Simulation summary

[r2SCAN+D3(BJ)] C7H8Te in No. 4: hole mass (harmonic mean over directions) = 2.367 m_e
[mBJ] Y4N2STeSe in P-1, P-1 order with 80% unlike pairs (remark: doubtful): hole mass (harmonic mean over directions) = 0.579 m_e